Formula, Symmetry, Functional, Net magnetic moment [μB per atom]
HfOI2, "Immm, No. 71", r²SCAN, 0.00